Calculated properties

| Crystal | Method | Remark | Stacking fault energy [J/m²] |
|---|---|---|---|
| complex stacking fault on (1 1 1) with displacement vector 1/6[1 1 -2] in L12 Al3Sc | GGA-PBEsol | not checked against measurements | 0.523 |
| intrinsic stacking fault on (1 1 1) with displacement vector 1/6[1 1 -2] in fcc Au | GGA-PBEsol | not checked against measurements | 0.033 |